Calculated properties

We ran HISS on InGaB2As4 (010) (space group No. 1) (5.5 Å film) and found that its electron affinity χ is 5.0 eV.
When a 2D sheet of HfSSe (space group No. 12) (5 layers) is calculated with DFT-r2SCAN, the electron affinity χ is 5.1 eV.
When MgCdHg3Te5 (010) (space group No. 44) (4.6 Å film) is calculated with DFT-PBEsol, the electron affinity χ is 3.8 eV.
We ran DFT-r2SCAN on the (001) surface of ScAgTe2 (space group P-421m) (13.7 Å film) and found that its electron affinity χ is 4.2 eV.
We ran GAM on CsK4H5 (110) (space group No. 12) (11.5 Å film) and found that its electron affinity χ is 1.2 eV.
We ran DFT-HSE06 on Ba2SbSnP (010) (space group No. 11) (6.9 Å film) and found that its electron affinity χ is 2.4 eV.
We ran r2SCAN+D4+SOC on the (110) facet of barium hexafluorosilicate (BaSiF6) (space group No. 225) (12.1 Å film) and found that its electron affinity χ is 1.8 eV.
We ran DFT-HSE06 on Ni4ZnO5 (100) (space group No. 12) (8.5 Å film) (remark: not the ground state; doubtful) and found that its electron affinity χ is 7.0 eV.
We ran TASK on S substituting for Cl in a sheet of tungsten dichloride dioxide (WO2Cl2) (25% S) (remark: doubtful) and found that its electron affinity χ is 6.8 eV.
We ran DFT-HSE06 on CaZnO2 (10-10) (space group No. 152) (6.3 Å film) and found that its electron affinity χ is 2.0 eV.
We ran SCAN on the (11-20) surface of Zn2STe (space group R3m) (6.1 Å film) and found that its electron affinity χ is 3.6 eV.
We ran HISS+SOC on RbK2Bi (11-20) (space group No. 187) (15.4 Å film) (remark: doubtful: the k-mesh, or the interpolation on it, may be too coarse) and found that its electron affinity χ is 2.6 eV.
We ran DFT-r2SCAN on the (110) surface of post-perovskite MgGeO3 (space group Cmcm) (10.8 Å film) and found that its electron affinity χ is 3.9 eV.
When In2AlNP2 (010) (space group No. 44) (9.8 Å film) is calculated with DFT (LDA), the electron affinity χ is 4.6 eV.
When La2FeSnO6 (11-20) (space group No. 148) (11.6 Å film) is calculated with HSEsol (remark: not the ground state), the electron affinity χ is 2.9 eV.
When the (001) surface of IrAsTe (space group P213) (15.4 Å film) is calculated with HISS, the electron affinity χ is 4.4 eV.